CaPt2Au3 (P6/mmm) by r2SCAN → EFG V$_{zz}$ (Ca) 4.04 ×10²¹ V/m², quadrupole asymmetry parameter for calcium 0.00, absolute value of the nuclear quadrupole coupling constant of calcium 3.99 MHz, maximum calcium nuclear quadrupole resonance (NQR) frequency 0.854 MHz
Ba2ZrO3 (Immm) by r2SCAN → interband ε$_{2}$ at 0.5 eV 14, interband ε$_{2}$ at 0.75 eV 9.8, interband ε$_{2}$ at 1 eV 6.9, interband ε$_{2}$ at 1.25 eV 5.2, interband ε$_{2}$ at 1.5 eV 4.7, interband ε$_{2}$ at 2 eV 3.1
TbCd3 (Cmcm) by r2SCAN → elastic constant C$_{11}$ 68.2 GPa, elastic constant C$_{12}$ 59.6 GPa, elastic constant C$_{13}$ 53.0 GPa, elastic constant C$_{22}$ 97.7 GPa, elastic constant C$_{23}$ 31.9 GPa, elastic constant C$_{33}$ 124 GPa
Fe$_{9}$ZrSc$_{2}$ (R-3m) by r2SCAN → number of 3d electrons per scandium atom in filled states 2.0, normalized first moment of the occupied Sc 3d projected density of states about E$_{F}$ -1.56 eV, number of 4d electrons per zirconium atom in filled states 3.1, normalized first moment of the occupied Zr 4d projected density of states about E$_{F}$ -2.26 eV, number of 3d electrons per iron atom in filled states 6.8, normalized first moment of the occupied Fe 3d projected density of states about E$_{F}$ -2.27 eV
CrMn$_{3}$O$_{6}$ (R-3) by r²SCAN+U → G-modulus 95.9 GPa, Young's modulus E 248 GPa, Poisson ratio 0.29, density 5.06 g/cm³, bulk modulus 196 GPa, universal anisotropic index 0.12
Mn2Pd4SnSb (R-3m) by r2SCAN → Mn–Pd nearest-neighbor distance 2.75 Å, Pd–Sn nearest-neighbor distance 2.77 Å, Pd–Sb nearest-neighbor distance 2.78 Å
Co$_{5}$Ti$_{3}$ (Cmmm) by r2SCAN → Ti–Co nearest-neighbor distance 2.47 Å, Co–Co nearest-neighbor distance 2.53 Å
C$_{20}$H$_{40}$Cl$_{2}$CoN$_{8}$O$_{6}$ (P-1) by r²SCAN+rVV10 → absolute value of the nuclear quadrupole coupling constant of chlorine 2.58 MHz, maximum chlorine nuclear quadrupole resonance (NQR) frequency 1.37 MHz
In$_{2}$AgLa$_{3}$ (P4/mmm) by r2SCAN → net magnetization 0.026 T, spin polarization P at the Fermi energy -8 %
SnPd$_{4}$La$_{2}$Ge$_{3}$ (P-4m2) by r2SCAN → real part of the dielectric function at 633 nm -4.0, imaginary part of the dielectric constant at a wavelength of 633 nm 13
In$_{4}$AuPd$_{15}$ (P4/mmm) by r2SCAN → formation energy -0.4 eV per atom
CoMoVTi (P4mm) by r2SCAN → resistivity × MFP, worst axis 29.1 ×10⁻¹⁶ Ω m²
Na4GeS4 (P-421c) by r2SCAN → number of 4s electrons per germanium atom in filled states 1.2, band center ε_4s − E$_{VBM}$ of occupied Ge states -9.38 eV, number of 4p electrons per germanium atom in filled states 2.2, number of 3p electrons per sulfur atom in filled states 5.0, band center ε_3p − E$_{VBM}$ of occupied S states -1.48 eV
C$_{14}$H$_{16}$N$_{2}$O$_{6}$S$_{2}$ (P2$_{1}$/c) by r²SCAN+rVV10 → number of 2p electrons per nitrogen atom in filled states 3.7, band center ε_2p − E$_{VBM}$ of occupied N states -5.57 eV, number of 3p electrons per sulfur atom in filled states 2.7, band center ε_3p − E$_{VBM}$ of occupied S states -4.22 eV
Sc$_{2}$MgS$_{3}$ (Pnma) by r2SCAN → electronic DOS at the Fermi energy 0.36 per eV per atom
Cu$_{2}$PO$_{4}$ (P-1) by r2SCAN → plasma energy ħω_p 0.71 eV, √⟨v_F²⟩ 1.14 ×10⁵ m/s, λ × ρ$_{0}$ 129 ×10⁻¹⁶ Ω m², lowest plasma frequency ω$_{p}$ 0.44 eV, maximum Drude plasma frequency 0.93 eV, resistivity × MFP along the best axis 67.0 ×10⁻¹⁶ Ω m²
BiY$_{2}$Tl$_{3}$S$_{6}$ (C2/m) by r²SCAN+rVV10 → electron band mass 0.31 m_e
ZnCdTeSe (R3m) by r²SCAN+rVV10 → mean net atomic charge of Cd from Bader analysis 0.62 e, mean net atomic charge of Zn from Bader analysis 0.80 e, mean net atomic charge of Te from Bader analysis -0.60 e, mean net atomic charge of Se from Bader analysis -0.82 e
MgCrTiP$_{3}$O$_{12}$ (R3c) by r²SCAN+U → G-modulus 70.5 GPa, Young's modulus E 182 GPa, Poisson ratio 0.29, density 3.17 g/cm³, bulk modulus 140 GPa, universal anisotropic index 0.06
CuSc5Te8 (F-43m) by r²SCAN+rVV10 → first-order pressure coefficient of the electronic gap -30.1 meV/GPa, computed hydrostatic deformation potential of the gap (dE_g/dlnV) 1.62 eV, computed logarithmic volume derivative of the minimum direct bandgap 1.62 eV, bulk modulus 53.9 GPa
IrLi$_{3}$F$_{7}$ (Cm) by r2SCAN → volume per atom 12 A^3/atom
hafnium tin molybdenum oxide HfSnMoO6 (P42nm, #102) by r2SCAN → maximum spin moment within an atomic sphere 1.07 μ_B, total energy of the lowest non-AM ordering minus that of the lowest AM ordering -12 meV per magnetic atom
Pt$_{9}$HfMg$_{2}$ (P4/mmm) by r2SCAN → elastic constant C$_{11}$ 312 GPa, elastic constant C$_{12}$ 172 GPa, elastic constant C$_{13}$ 174 GPa, elastic constant C$_{33}$ 307 GPa, elastic constant C$_{44}$ 118 GPa, elastic constant C$_{66}$ 119 GPa
Mg$_{3}$Cu$_{2}$Si$_{4}$O$_{14}$ (C2/c) by r²SCAN + SOC → energy separation of the spin-split valence bands 0.00 meV, VB spin-splitting coefficient α 0.00 eV Å, conduction-electron spin splitting 0.00 meV, linear spin-splitting coefficient of the conduction band 0.00 eV Å